DFT results

compound & space group & system & theory & remark & result \\
\hline
Sc$_5$PdGe$_4$ & P4/mmm, No. 123 & - & PBEsol & - & bulk elastic modulus 93 GPa \\
SnZnSe2 & P63mc & - & HSE06 & - & effective mass of electrons 0.38 mₑ \\
Hg$_3$Zn$_3$SSe$_5$ & P3m1, No. 156 & +2.4% biaxial strain in the (0001) plane & HSE06 & - & calculated energy band gap 0.6 eV \\
BaPbTi2O6 & Amm2 & +2.4% uniaxial strain along [010], other dimensions held & HSE03 & - & calculated direct gap E$_g$,dir 3.694 eV \\
Rb$_2$AsSiH & P2$_1$/m, No. 11 & - & TPSS & - & orientationally averaged effective hole mass (harmonic average) 0.561 mₑ \\
CuCNS & P63mc & +2.25% shear strain between [0001] and [11-20] & SevenNet-l3i5 (machine-learned potential) & - & E(ε) − E(0) 0.191 meV/atom; τ$_{shear}$ 0.157 GPa \\
C6H4F4Br2N2 & P-1 & on the lattice of C6H4F4I2N2 & HSE06+D3 & doubtful & orientationally averaged effective hole mass (harmonic average) 2.994 mₑ \\
Cd3Be2Se3Te2 & R3m & at 4 GPa & PBEsol & - & volume per atom 20 Å³ per atom \\
ZrMoSi$_2$C$_4$ & P3m1, No. 156 & P3m1 order with 30% unlike pairs & AM05 & - & calculated energy band gap 0.0 eV \\
Cu2MoO4 & Fd-3m & - & PBEsol & - & volume per atom 11 Å³ per atom \\
Be$_2$BO$_3$H & R$\bar{3}$c, No. 167 & -3% biaxial strain in the (0001) plane & HSE06 & - & strain perpendicular to the (0001) plane 2.530 % \\
Lu$_8$O$_8$H$_7$F & R3m, No. 160 & at 10 GPa & PBEsol & - & orientationally averaged effective hole mass (harmonic average) 1.153 mₑ \\
LaAuZn & Pnma, No. 62 & - & AM05 & - & mean density of states in a window of roughly ±0.4 eV centred on E$_F$ 0.710 states/eV per atom \\
C$_6$H$_6$N$_2$O$_2$Te & P$\bar{1}$, No. 2 & +2% biaxial strain in the (001) plane & r²SCAN+D3(BJ) & - & distance from oxygen to the furthest atom in its first coordination sphere 1.249 Å \\
Sc$_5$GaTe$_4$ & I4/m, No. 87 & - & r²SCAN & - & mean density of states in a window of roughly ±0.2 eV centred on E$_F$ 0.492 states/eV per atom \\
N & Immm & at 1.5 GPa & r²SCAN+D3(BJ) & - & median energy of optical excitations 11.49 eV \\